Computed values

compound; symmetry; system; theory; computed electronic gap between occupied and empty levels [eV]
CrLa₂O₆; C2/c; N substituting for O (site 3 of 3), sublattice concentration 1/24; SOGGA; 0.558
In₄S₃Se₃; Cm; neutral vacancy on the In sublattice (site 3 of 4), 30 atoms/cell; DFT-PBEsol; 0.197